Calculated properties

At the DFT (PBEsol) level, the band of the antisymmetric deformation of CH3 bonded to C (2 modes per cell) at the reacting site after the step Hf-O-H* + ZnEt2 → Hf-O-ZnEt* + C2H6 (earlier: HfCl4 binds at O-H and loses Cl as HCl, then H2O replaces the grafted group's Cl with OH, releasing HCl (three times)) on α-cristobalite SiO2(101) with 4.9 single silanols per nm² (1.6 nm² cell) (remark: not checked against measurements; another conformer than in r2SCAN+rVV10; the product may have lower forms) shows an infrared intensity per cell for polarization perpendicular to the surface of 1.8 km/mol.